Computed values

Crystal, Symmetry, Theory, Calculated band gap Eg [eV]
ZnMg₃N, No. 221, HSE12s, 0.0